4H-SiC, B–F defect pair (B_Si–F_i), 4H polytype, charge -1, spin 1/2, on the quasi-cubic site of Si, about C1 symmetry, nucleus: Si with 4 C at 1.83 to 1.91 Å, 1.83 Å from the atom with the most spin by DD-PBE0 on HSE06 geometries (remark: this charge is never the stable one) => net spin on the atom (in its Voronoi cell) 0.010 electrons